InLiSn intermetallic [F-43m] by DFT-r2SCAN -> theoretical energy band gap 0.00 eV
TaTi3Au2 intermetallic [Amm2] by DFT-HSE06 -> theoretical energy band gap 0.00 eV
MnAl2S2Se2 [P1] by DFT-HSE06 -> theoretical energy band gap 3.36 eV
MgCdSTe [P3m1], +0.5% uniaxial strain along [0001] by DFT-PBEsol -> theoretical energy band gap 0.54 eV
AgAlGeSe3S [P1] by DFT-PBEsol -> theoretical energy band gap 1.49 eV
Li2CdSiSe4 [I-4], -2.4% uniaxial strain along [100] by r2SCAN50 -> theoretical energy band gap 5.86 eV
SrMg2Bi2 intermetallic [I4/mmm], (001) biaxial strain, ε = -2% by DFT-r2SCAN -> theoretical energy band gap 0.56 eV
anatase HfO2 [I41/amd], -2% uniaxial strain along [001] by BEEF-vdW -> theoretical energy band gap 4.38 eV [measured: unstrained HfO2 (phase not stated): band gap 5.65 eV (300 K)]
Y2LaSi6 (yttrium lanthanum silicide) [P6/mmm] by DFT-HSE06 -> theoretical energy band gap 0.00 eV
ordered Ba1.5Sr0.5AuO2I [Cm] by DFT-r2SCAN -> theoretical energy band gap 2.53 eV
LaYCuZn intermetallic [P4mm], using the LaYAuZn cell parameters by DFT-r2SCAN -> theoretical energy band gap 0.00 eV
Ga2B2N2SbAs [Cm] by DFT-r2SCAN -> theoretical energy band gap 0.00 eV